Calculations on a self-localized electron in Sr2YSbO6 (P21/c) with r2SCAN yield a trapping energy E_trap of 0.75 eV, an E_c − E_t of 2.24 eV, a lattice distortion energy of 1.49 eV and an activation energy for hopping of 0.54 eV.
Calculations on a self-localized hole in Y2ZnO4 (C2/m) with r2SCAN yield a trapping energy E_trap of 0.57 eV, an energy level above the valence band maximum of 1.95 eV and a lattice distortion energy of 1.38 eV.
Calculations on a self-localized electron in Sr2Bi2O5 (P21/m) with r2SCAN (remark: no self-trapped carrier was found) yield a trapping energy E_trap of 0.00 eV.
Calculations on a self-localized hole in Cs3IO5 (Cmcm) with r2SCAN yield a trapping energy E_trap of 0.91 eV, an energy level above the valence band maximum of 2.25 eV and a lattice distortion energy of 1.34 eV.
Calculations on a self-trapped electron in Sr2InTaO6 (C2/m) with r2SCAN yield a trapping energy E_trap of 0.34 eV, an E_c − E_t of 1.38 eV and a lattice distortion energy of 1.04 eV.
With r2SCAN, we obtain for a self-localized electron in ordered Zr0.75Ti0.25O2 (I-42m) a trapping energy E_trap of 0.80 eV, an E_c − E_t of 1.71 eV, a lattice distortion energy of 0.91 eV and an activation energy for hopping of 0.43 eV.
With r2SCAN, we obtain for a self-localized electron in B1 KH (remark: no self-trapped carrier was found) a trapping energy E_trap of 0.00 eV.
With r2SCAN+rVV10, we obtain for a self-localized hole in Cu3TaTe4 (P-43m) (remark: no self-trapped carrier was found) a trapping energy E_trap of 0.00 eV.
Calculations on a self-localized electron in AgGaSiS4 (I-4) with r2SCAN yield a trapping energy E_trap of 0.01 eV, an E_c − E_t of 0.70 eV, a lattice distortion energy of 0.69 eV and an activation energy for hopping of 0.01 eV.
Calculations on a self-localized electron in Sr3Co(CN)3 (P63/m) with r2SCAN (remark: no self-trapped carrier was found) yield a trapping energy E_trap of 0.00 eV.
With r2SCAN+rVV10, we obtain for a self-localized electron in CsAgHfTe3 (P21/m) (remark: no self-trapped carrier was found) a trapping energy E_trap of 0.00 eV.
Calculations on a self-localized electron in Li3BS3 (Pnma) with r2SCAN yield a trapping energy E_trap of 0.31 eV, an E_c − E_t of 1.44 eV and a lattice distortion energy of 1.13 eV.